sodium cadmium gallium oxide (NaCd2GaO4) (space group I-42m), neutral sodium vacancy (VNa), 40-atom cell by optPBE-vdW => net spin magnetic moment per cell 0.916 μB, largest single-site spin moment (m_max) 0.074 μB
V2Pt2S3Se5 (space group P1), antimony on the vanadium site (Sb_V) (next to 3 S and 3 Se), 1 in 4 by r²SCAN => net spin magnetic moment per cell 4 μB, largest single-site spin moment (m_max) 1.664 μB
In6AlP6Sb (space group R3m), neutral P vacancy (site 3 of 6), 42-atom cell by r²SCAN (remark: doubtful) => net spin magnetic moment per cell 0.111 μB, largest single-site spin moment (m_max) 0.017 μB
InNbO4 (space group P2/c), Ga substituting for Nb, 1 in 4 by SCAN+rVV10 => net spin magnetic moment per cell 2 μB, largest single-site spin moment (m_max) 0.694 μB
sodium barium nickel oxide (NaBa2Ni3O6) (space group Fmmm), neutral sodium self-interstitial (Na_i), 24-atom cell by SCAN => net spin magnetic moment per cell 1 μB, largest single-site spin moment (m_max) 0.416 μB
wolframite-type InVO4, manganese on the indium site (Mn_In), 1 in 4 by r2SCAN+rVV10 => net spin magnetic moment per cell 4 μB, largest single-site spin moment (m_max) 3.396 μB
thallium chromium selenide (TlCr5Se8) (space group P-1), nickel on the chromium site (NiCr) (site 1 of 3), 1 in 10 by PBEsol (remark: doubtful: the moment doesn't fit the electron count, so bands are partly filled on this k-mesh) => net spin magnetic moment per cell 27.58 μB, largest single-site spin moment (m_max) 2.895 μB
Cu2InAlS2Se2 (space group C2), arsenic on the selenium site (AsSe), 1 in 10 by LDA (remark: doubtful) => net spin magnetic moment per cell 0.387 μB, largest single-site spin moment (m_max) 0.085 μB
ScOF (space group Fddd), titanium on the scandium site (TiSc), 1 in 8 by vdW-DF-C09 => net spin magnetic moment per cell 1 μB, largest single-site spin moment (m_max) 0.846 μB
scandium gallium aluminum nitride (ScGa4Al3N8) (space group Cm), silicon on the gallium site (SiGa) (site 4 of 4), 1 in 8 by r2SCAN+rVV10 => net spin magnetic moment per cell 0.958 μB, largest single-site spin moment (m_max) 0.145 μB
wurtzite-stannite Cu2ZnGeS4, cobalt on the copper site (CoCu), 12.5% Co by HLE17 => net spin magnetic moment per cell 2.002 μB, largest single-site spin moment (m_max) 1.888 μB
sodium titanium fluoride (Na2TiF6) (space group P-31m), neutral sodium self-interstitial (Na_i), 27-atom cell by r²SCAN => net spin magnetic moment per cell 1 μB, largest single-site spin moment (m_max) 0.268 μB
monoclinic Ba2BiTaO6, hydrogen on the oxygen site (HO) (4-fold site), 1 in 18 by PBEsol => net spin magnetic moment per cell 1 μB, largest single-site spin moment (m_max) 0.154 μB
hafnium zirconium oxide (Hf3ZrO8) (space group C2/m), neutral hafnium vacancy (VHf) (site 2 of 2), 36-atom cell by r2SCAN+rVV10 => net spin magnetic moment per cell 4 μB, largest single-site spin moment (m_max) 0.836 μB
rubidium silver antimonide (Rb5AgSb2) (space group R-3m), neutral silver vacancy (VAg), 32-atom cell by MS1 => net spin magnetic moment per cell 0.999 μB, largest single-site spin moment (m_max) 0.145 μB
B2 RhAl, molybdenum on the aluminum site (MoAl), 1 in 16 by WC (remark: doubtful) => net spin magnetic moment per cell 2.004 μB